With DFT-r2SCAN, we obtain for Sr2Ag [I4/mcm] a ΔHf of -0.2 eV/atom.